First-principles data

beta-gallia [C2/m, monoclinic], point defect Ce(Ga), Wyckoff position 4i, 6-fold coordinated by O, average bond length 2.00 Å by HSE06 (remark: not checked against measurements) -> zero-phonon line for hole capture in charge state 0 3.26 eV, structural relaxation energy after a defect of charge 0 captures a hole 1.09 eV, mean phonon energy ħω for hole capture at q = 0 73 meV, lower bound to the Huang-Rhys S factor for hole capture at a centre in charge state 0 15.1, classical energy barrier for hole capture by multiphonon emission at charge 0 1.08 eV, photoluminescence peak energy for radiative recombination of a valence-band hole with the defect in charge state 0 2.17 eV
alpha-Si3N4 [P31c], Li on Si's site, on the 6c site with 4 N neighbours at a mean 1.74 Å by r2SCAN with HSE06 band edges + a polaron self-interaction correction (remark: an unsure finite-size correction; a charge may not be stable) -> E_ZPL (electron capture, initial charge -2) 3.26 eV, relaxation energy E_rel (electron capture, initial charge -2) 0.98 eV, average vibrational quantum for electron capture by a centre of charge -2 86 meV, lower bound on the Huang–Rhys factor S for electron capture in charge state -2 11.5, classical energy barrier to non-radiative electron capture by the defect in charge state -2 1.31 eV, photoluminescence linewidth at 300 K for recombination of a conduction-band electron with the defect in charge state -2 0.71 eV
polar orthorhombic hafnium dioxide [Pca2_1, orthorhombic], point defect Ce(Hf) by HSE06 (remark: not checked against measurements) -> zero-phonon line for hole capture in charge state -1 3.54 eV, structural relaxation energy after a defect of charge -1 captures a hole 1.00 eV, mean phonon energy ħω for hole capture at q = -1 75 meV, lower bound to the Huang-Rhys S factor for hole capture at a centre in charge state -1 13.4, classical energy barrier for hole capture by multiphonon emission at charge -1 1.61 eV, photoluminescence peak energy for radiative recombination of a valence-band hole with the defect in charge state -1 2.54 eV
ferroelectric orthorhombic zirconium oxide, point defect N(i) by HSE06 (remark: a lower state may be missing; this method missed its lab check on levels) -> zero-phonon line for hole capture in charge state -1 2.83 eV, structural relaxation energy after a defect of charge -1 captures a hole 1.28 eV, mean phonon energy ħω for hole capture at q = -1 79 meV, lower bound to the Huang-Rhys S factor for hole capture at a centre in charge state -1 16.2, classical energy barrier for hole capture by multiphonon emission at charge -1 0.47 eV, photoluminescence peak energy for radiative recombination of a valence-band hole with the defect in charge state -1 1.56 eV
cassiterite (tin(IV) oxide), point defect Pd(Sn) by r2SCAN with HSE06 band edges -> E_ZPL (electron capture, initial charge +1) 2.09 eV, relaxation energy E_rel (electron capture, initial charge +1) 0.47 eV, average vibrational quantum for electron capture by a centre of charge +1 72 meV, lower bound on the Huang–Rhys factor S for electron capture in charge state +1 6.5, classical energy barrier to non-radiative electron capture by the defect in charge state +1 1.42 eV, photoluminescence linewidth at 300 K for recombination of a conduction-band electron with the defect in charge state +1 0.46 eV
zinc-blende cadmium(II) sulfide [F-43m, cubic], point defect Si(i) by r2SCAN with HSE06 band edges (remark: a lower state may be missing; the guest may have taken a host atom's site; an unsure finite-size correction) -> zero-phonon line for hole capture in charge state +3 1.47 eV, structural relaxation energy after a defect of charge +3 captures a hole 0.79 eV, emission bandwidth at 300 K for hole capture by a center of charge +3 0.49 eV
gallium mononitride, point defect O(i) by HSE06 (remark: a lower state may be missing; this method missed its lab check on levels) -> E_ZPL (electron capture, initial charge +1) 2.06 eV, relaxation energy E_rel (electron capture, initial charge +1) 0.93 eV, average vibrational quantum for electron capture by a centre of charge +1 80 meV, lower bound on the Huang–Rhys factor S for electron capture in charge state +1 11.7, classical energy barrier to non-radiative electron capture by the defect in charge state +1 0.34 eV, peak emission energy Eem for electron capture at charge +1 (if radiative) 1.13 eV
hafnium zirconate [P-1, triclinic], point defect Br(O), ordered alloy, Wyckoff 2i, site environment 1 Hf + 2 Zr + 1 O, d_avg = 2.20 Å by DD-RSH-CAM (remark: a lower state may be missing; this method missed its lab check on levels) -> zero-phonon line for hole capture in charge state 0 5.61 eV, structural relaxation energy after a defect of charge 0 captures a hole 0.89 eV, mean phonon energy ħω for hole capture at q = 0 68 meV, lower bound to the Huang-Rhys S factor for hole capture at a centre in charge state 0 13.2, classical energy barrier for hole capture by multiphonon emission at charge 0 6.22 eV, photoluminescence peak energy for radiative recombination of a valence-band hole with the defect in charge state 0 4.72 eV
tetragonal perovskite barium titanium oxide, point defect Cu(i) by DD-RSH-CAM (remark: the perfect host is probably unstable at 0 K; a lower state may be missing; this method missed its lab check on levels) -> E_ZPL (electron capture, initial charge +3) 3.65 eV, relaxation energy E_rel (electron capture, initial charge +3) 1.26 eV, average vibrational quantum for electron capture by a centre of charge +3 83 meV, lower bound on the Huang–Rhys factor S for electron capture in charge state +3 15.2, classical energy barrier to non-radiative electron capture by the defect in charge state +3 1.12 eV, peak emission energy Eem for electron capture at charge +3 (if radiative) 2.38 eV
α-aluminium oxide [R-3c, rhombohedral], point defect Si(O) by HSE06 -> zero-phonon line for hole capture in charge state +3 4.35 eV, structural relaxation energy after a defect of charge +3 captures a hole 1.44 eV, mean phonon energy ħω for hole capture at q = +3 83 meV, lower bound to the Huang-Rhys S factor for hole capture at a centre in charge state +3 17.3, classical energy barrier for hole capture by multiphonon emission at charge +3 1.47 eV, photoluminescence peak energy for radiative recombination of a valence-band hole with the defect in charge state +3 2.91 eV
c-boron nitride, point defect Cr(i) by r2SCAN with HSE06 band edges (remark: a lower state may be missing) -> zero-phonon line for hole capture in charge state 0 3.04 eV, structural relaxation energy after a defect of charge 0 captures a hole 0.61 eV, mean phonon energy ħω for hole capture at q = 0 132 meV, lower bound to the Huang-Rhys S factor for hole capture at a centre in charge state 0 4.6, classical energy barrier for hole capture by multiphonon emission at charge 0 2.42 eV, emission bandwidth at 300 K for hole capture by a center of charge 0 0.67 eV
elemental silicon, point defect Mn(Si) by r2SCAN with HSE06 band edges (remark: this method missed its lab check on levels) -> zero-phonon line for hole capture in charge state -1 0.83 eV, structural relaxation energy after a defect of charge -1 captures a hole 0.11 eV, mean phonon energy ħω for hole capture at q = -1 37 meV, lower bound to the Huang-Rhys S factor for hole capture at a centre in charge state -1 3.0, classical energy barrier for hole capture by multiphonon emission at charge -1 1.15 eV, emission bandwidth at 300 K for hole capture by a center of charge -1 0.19 eV
InAl7N8 [Cm, monoclinic], point defect Na(In), chemically ordered alloy by HSE06 (remark: a charge may not be stable) -> E_ZPL (electron capture, initial charge -1) 2.62 eV, relaxation energy E_rel (electron capture, initial charge -1) 0.79 eV, average vibrational quantum for electron capture by a centre of charge -1 73 meV, lower bound on the Huang–Rhys factor S for electron capture in charge state -1 10.7, classical energy barrier to non-radiative electron capture by the defect in charge state -1 1.07 eV, peak emission energy Eem for electron capture at charge -1 (if radiative) 1.84 eV
Pb2ZrTiO6 [R3m], Bi on Pb's site, on the 3a site with 9 O neighbours at a mean 2.77 Å by r2SCAN with HSE06 band edges + a polaron self-interaction correction (remark: a lower state may be missing; a charge may not be stable; this method missed its lab check on levels) -> zero-phonon line for hole capture in charge state 0 3.31 eV, structural relaxation energy after a defect of charge 0 captures a hole 0.76 eV, mean phonon energy ħω for hole capture at q = 0 77 meV, classical energy barrier for hole capture by multiphonon emission at charge 0 2.15 eV, emission bandwidth at 300 K for hole capture by a center of charge 0 0.60 eV
hexagonal lanthanum(III) oxide [P-3m1, trigonal], point defect N(i) by DD-RSH-CAM (remark: a lower state may be missing; a charge may not be stable; this method missed its lab check on levels) -> zero-phonon line for hole capture in charge state 0 3.17 eV, structural relaxation energy after a defect of charge 0 captures a hole 1.59 eV, mean phonon energy ħω for hole capture at q = 0 98 meV, classical energy barrier for hole capture by multiphonon emission at charge 0 0.39 eV, photoluminescence peak energy for radiative recombination of a valence-band hole with the defect in charge state 0 1.58 eV, emission bandwidth at 300 K for hole capture by a center of charge 0 0.95 eV
GaAl7N8 [Cm], Be on Al's site, an ordered alloy, on the 4b site with 4 N neighbours at a mean 1.89 Å by r2SCAN with HSE06 band edges + a polaron self-interaction correction (remark: this method missed its lab check on levels) -> E_ZPL (electron capture, initial charge 0) 4.02 eV, relaxation energy E_rel (electron capture, initial charge 0) 1.09 eV, average vibrational quantum for electron capture by a centre of charge 0 64 meV, lower bound on the Huang–Rhys factor S for electron capture in charge state 0 17.0, classical energy barrier to non-radiative electron capture by the defect in charge state 0 1.97 eV, photoluminescence linewidth at 300 K for recombination of a conduction-band electron with the defect in charge state 0 0.68 eV
ScAl7N8 [Cm, monoclinic], point defect Co(Al), chemically ordered alloy, 2a site, 4 N neighbors, mean bond length 1.91 Å by DD-RSH-CAM (remark: this method missed its lab check on levels) -> E_ZPL (electron capture, initial charge 0) 3.63 eV, relaxation energy E_rel (electron capture, initial charge 0) 0.79 eV, average vibrational quantum for electron capture by a centre of charge 0 85 meV, lower bound on the Huang–Rhys factor S for electron capture in charge state 0 9.4, classical energy barrier to non-radiative electron capture by the defect in charge state 0 2.52 eV, peak emission energy Eem for electron capture at charge 0 (if radiative) 2.83 eV
alpha-tin(II) oxide [P4/nmm, tetragonal], point defect Ta(i) by DD-RSH-CAM (remark: an unsure finite-size correction; a lower state may be missing; a charge may not be stable; this method missed its lab check on levels) -> zero-phonon line for hole capture in charge state +1 0.28 eV
C-type yttrium(III) oxide, point defect Pt(Y), 24d site, 6-fold O coordination, mean distance 2.28 Å by DD-RSH-CAM -> E_ZPL (electron capture, initial charge 0) 3.57 eV, relaxation energy E_rel (electron capture, initial charge 0) 1.59 eV, average vibrational quantum for electron capture by a centre of charge 0 51 meV, classical energy barrier to non-radiative electron capture by the defect in charge state 0 0.61 eV, peak emission energy Eem for electron capture at charge 0 (if radiative) 1.98 eV, photoluminescence linewidth at 300 K for recombination of a conduction-band electron with the defect in charge state 0 0.77 eV
cubic boron monoarsenide [F-43m, cubic], point defect Fe(B) by HSE06 (remark: this method missed its lab check on levels) -> E_ZPL (electron capture, initial charge 0) 0.94 eV, relaxation energy E_rel (electron capture, initial charge 0) 0.11 eV, average vibrational quantum for electron capture by a centre of charge 0 70 meV, lower bound on the Huang–Rhys factor S for electron capture in charge state 0 1.5, classical energy barrier to non-radiative electron capture by the defect in charge state 0 1.61 eV, peak emission energy Eem for electron capture at charge 0 (if radiative) 0.84 eV
aluminium nitride, point defect Si(i) by r2SCAN with HSE06 band edges (remark: a lower state may be missing; the guest may have taken a host atom's site; an unsure finite-size correction) -> E_ZPL (electron capture, initial charge +4) 3.02 eV, relaxation energy E_rel (electron capture, initial charge +4) 1.56 eV, photoluminescence linewidth at 300 K for recombination of a conduction-band electron with the defect in charge state +4 0.69 eV
zirconium(IV) silicate [I4_1/amd, tetragonal], point defect Mg(Zr) by r2SCAN with HSE06 band edges + a polaron self-interaction correction (remark: a charge may not be stable) -> E_ZPL (electron capture, initial charge -1) 4.98 eV, relaxation energy E_rel (electron capture, initial charge -1) 1.18 eV, average vibrational quantum for electron capture by a centre of charge -1 80 meV, lower bound on the Huang–Rhys factor S for electron capture in charge state -1 14.8, classical energy barrier to non-radiative electron capture by the defect in charge state -1 3.07 eV, photoluminescence linewidth at 300 K for recombination of a conduction-band electron with the defect in charge state -1 0.75 eV
sinoite (disilicon dinitride oxide), point defect Pt(Si) by r2SCAN with HSE06 band edges -> E_ZPL (electron capture, initial charge 0) 4.03 eV, relaxation energy E_rel (electron capture, initial charge 0) 0.74 eV, average vibrational quantum for electron capture by a centre of charge 0 97 meV, lower bound on the Huang–Rhys factor S for electron capture in charge state 0 7.6, classical energy barrier to non-radiative electron capture by the defect in charge state 0 3.65 eV, photoluminescence linewidth at 300 K for recombination of a conduction-band electron with the defect in charge state 0 0.65 eV
2H-MoS2 [P63/mmc], Be on Mo's site by DD-RSH-CAM -> zero-phonon line for hole capture in charge state -2 0.95 eV, structural relaxation energy after a defect of charge -2 captures a hole 0.04 eV, photoluminescence peak energy for radiative recombination of a valence-band hole with the defect in charge state -2 0.91 eV, emission bandwidth at 300 K for hole capture by a center of charge -2 0.10 eV